Simulation summary

According to LAK on r2SCAN geometries, a Ga atom (neighbours O at 1.88, 1.90 and 1.92 Å; H at 1.71 Å; nearest metal Ga at 3.10 Å; 1.71 Å from the defect) at an O vacancy holding one H (charge 0; as H on metal; the missing O was bonded to 3 Ga; nearest metals Ga at 1.8 Å, Ga at 1.8 Å, Ga at 1.9 Å, Ga at 3.1 Å and Ga at 3.7 Å) in amorphous Ga2O3 (remark: a learned potential made the glass; this form is never the stable one in HSE06) has a net s spin on the atom (in its PAW sphere) of 0.011 electrons, a net p spin on the atom (in its PAW sphere) of 0.019 electrons and a net d spin on the atom (in its PAW sphere) of 0.010 electrons.

At the HSE06 on r2SCAN geometries level, an O atom (neighbours Ga at 1.84 Å (which has 4 O), Zn at 1.94 Å (4 O), In at 2.06 Å (3 O); 2.83 Å from the defect) at an O vacancy holding one H (charge 0; as H on metal; the missing O was bonded to 2 In and 2 Zn; nearest metals Zn at 1.9 Å, In at 2.0 Å, In at 2.5 Å, Zn at 2.8 Å and In at 3.5 Å) in non-crystalline InGaZnO$_{4}$ formed by cooling at 270 kelvin per picosecond (remark: a learned potential made the glass; this form is never the stable one in HSE06) shows a net s spin on the atom (in its PAW sphere) of 0.006 electrons and a net p spin on the atom (in its PAW sphere) of 0.066 electrons.

At the LAK on r2SCAN geometries level, an In atom (neighbours O at 2.08, 2.09, 2.13, 2.24 and 2.27 Å; nearest metal Ga at 2.99 Å; 2.59 Å from the defect) at an O vacancy (charge +1; the missing O was bonded to 3 In and 1 Ga; nearest metals Ga at 1.8 Å, In at 2.4 Å, In at 2.5 Å, In at 2.6 Å and Zn at 3.0 Å) in amorphous oxide with a metal composition of In:Ga:Zn = 1:3:2 (remark: a learned potential made the glass; this form is never the stable one in HSE06) shows a net s spin on the atom (in its PAW sphere) of 0.003 electrons, a net p spin on the atom (in its PAW sphere) of -0.001 electrons and a net d spin on the atom (in its PAW sphere) of 0.001 electrons.

According to HSE06 on r2SCAN geometries, a Ga atom (neighbours O at 1.83, 1.84, 1.84 and 1.90 Å; nearest metal Zn at 3.00 Å; 4.76 Å from the defect) at an O vacancy (charge +1; the missing O was bonded to 2 Ga and 1 Zn; nearest metals Ga at 1.8 Å, Zn at 2.4 Å, Ga at 3.0 Å, Ga at 3.1 Å and Ga at 3.2 Å) in amorphous Ga-Zn-O with Ga:Zn = 2:1 (remark: a learned potential made the glass; this form is never the stable one in HSE06) has a net s spin on the atom (in its PAW sphere) of 0.003 electrons, a net p spin on the atom (in its PAW sphere) of 0.003 electrons and a net d spin on the atom (in its PAW sphere) of 0.001 electrons.

According to r²SCAN, an In atom (neighbours O at 2.10, 2.10, 2.12, 2.14 and 2.17 Å; nearest metal Ga at 3.26 Å; 4.43 Å from the defect) at an O vacancy (charge +1; the missing O was bonded to 3 Ga and 1 Zn; nearest metals Ga at 1.7 Å, Ga at 2.0 Å, Ga at 2.4 Å, Zn at 2.6 Å and Ga at 3.6 Å) in amorphous In-Ga-Zn oxide (In:Ga:Zn = 1:4:1) (remark: a learned potential made the glass; this form is never the stable one in HSE06) has a net s spin on the atom (in its PAW sphere) of 0.003 electrons, a net p spin on the atom (in its PAW sphere) of 0.001 electrons and a net d spin on the atom (in its PAW sphere) of 0.001 electrons.